DFT results

GGA-PBEsol predicts that In2Sn in Fm-3m (on the lattice of In2Ge) (remark: without LO-TO splitting) has a highest optical phonon frequency at Γ of 140 1/cm.

SevenNet-0 (machine-learned potential) predicts that AgLi2IrH6 in P-3m1 (remark: without LO-TO splitting) has a highest optical phonon frequency at Γ of 2114 1/cm.

PET-MAD-S 1.6 (machine-learned potential) gives trigonal SnGe₄Pb₇ in P3m1 (remark: without LO-TO splitting) a highest optical phonon frequency at Γ of 212 1/cm.

GGA-PBEsol gives cubic MgIrLi₂ intermetallic in F4̄3m (remark: without LO-TO splitting) a highest optical phonon frequency at Γ of 405 1/cm.

PET-OMat-S (machine-learned potential) gives Mg2Pt9Ni in P4/mmm (remark: without LO-TO splitting) a highest optical phonon frequency at Γ of 277 1/cm.

r²SCAN gives Fe2PdAlC in P4/mmm (remark: doubtful; without LO-TO splitting) a highest optical phonon frequency at Γ of 692 1/cm.

PET-OMat-S (machine-learned potential) predicts that La2Cr2CSi2 in I4/mmm (remark: without LO-TO splitting) has a highest optical phonon frequency at Γ of 547 1/cm.

rVV10 predicts that C6H18N8O6Se2 in P-1 (remark: without LO-TO splitting) has a highest optical phonon frequency at Γ of 3433 1/cm.

SevenNet-0 (machine-learned potential) gives hexagonal Mo₃GaC₂ (molybdenum gallium carbide) in P6₃/mmc (remark: without LO-TO splitting) a highest optical phonon frequency at Γ of 595 1/cm.

HSE gives hexagonal Ti₄InC₂O in P6̄m2 (remark: without LO-TO splitting) a highest optical phonon frequency at Γ of 686 1/cm.

PET-MAD-S 1.6 (machine-learned potential) gives BaZnGa2In in I-4m2 (remark: without LO-TO splitting) a highest optical phonon frequency at Γ of 190 1/cm.

GGA-PBEsol predicts that PtZn7 in Fm-3m (remark: without LO-TO splitting) has a highest optical phonon frequency at Γ of 216 1/cm.